DFT results

Within r2SCAN, Cs2PbZn2S4 [C2/m] (remark: without LO-TO splitting) is found to have a highest Γ-point phonon frequency of 316 cm^-1.

Within LDA, cubic ZrAgZn2 [Fm-3m] is found to have a C44 of 64.56 GPa, a Poisson's ratio (Voigt–Reuss–Hill average) of 0.337, a polycrystalline longitudinal elastic wave velocity vl of 4.748 km s⁻¹, a transverse acoustic velocity vT in polycrystalline form of 2.356 km s⁻¹ and a Debye temperature from elastic constants of 314.1 K.

monoclinic Pd4Ge [P2/m] was studied in PBEsol, where its V/N equals 15 Å³ per atom.

Within PBEsol, cubic TiRhCuAl [F-43m] is found to have a V/N of 14 Å³ per atom.

monoclinic Ag2Pb2S3 [C2/m] (at the lattice parameters of Na2Pb2S3) was studied in PBEsol, where its minimum optical phonon frequency ω_min at the Γ point (imaginary modes negative) equals -40.76 cm^-1.

tetragonal metallic rhodium [I4/mmm] was studied in HISS, where its density of states within about 0.2 eV of the Fermi energy equals 0.712 states/eV per atom and its average Fermi velocity equals 10.29 10⁵ m/s.

Within LDA, orthorhombic In6P5As [Pmm2] is found to have a conduction-band effective mass of 0.03 mₑ.

Within PET-MAD-S 1.6 (machine-learned potential), Cd4ZnS4Te [Imm2] is found to have a ΔHf of -0.8 eV per atom.

tetragonal Li3Zn [I4/mmm] (at the lattice parameters of Pd3Zn) was studied in OFR2, where its density of states within about 0.2 eV of the Fermi energy equals 0.362 states/eV per atom and its average Fermi velocity equals 8.580 10⁵ m/s.

Within vdW-DF2, monoclinic InGa2BAsP3 [Cm] is found to have a conduction-band effective mass of 0.16 mₑ.

trigonal MgCdSSe [P3m1] (under an applied pressure of 6 GPa) was studied in HSE06@PBE, where its calculated lowest direct bandgap equals 2.986 eV.

monoclinic K2YBiS4 [P2/m] was studied in r2SCAN+D3(BJ), where its minimum optical phonon frequency ω_min at the Γ point (imaginary modes negative) equals 58.04 cm^-1, its average ε∞ equals 5.509 and its polarization-averaged long-wavelength refractive index equals 2.347.

Ba4SbCl5 [Immm] was studied in r2SCAN+D3(BJ)-ATM (remark: without LO-TO splitting), where its highest Γ-point phonon frequency equals 184 cm^-1.

monoclinic Lu2Cu2S2TeSe [Cm] was studied in r2SCAN, where its calculated energy gap equals 1.1 eV.

Within r2SCAN, A15 Ti3Ir ((001)-plane biaxial strain: +3.6%, cell clamped out of plane) is found to have a minimum optical phonon frequency ω_min at the Γ point (imaginary modes negative) of 57.14 cm^-1.

Within PET-OMat-S (machine-learned potential), tetragonal LaSc2Ga2 [I4/mmm] (remark: without LO-TO splitting) is found to have a highest Γ-point phonon frequency of 227 cm^-1.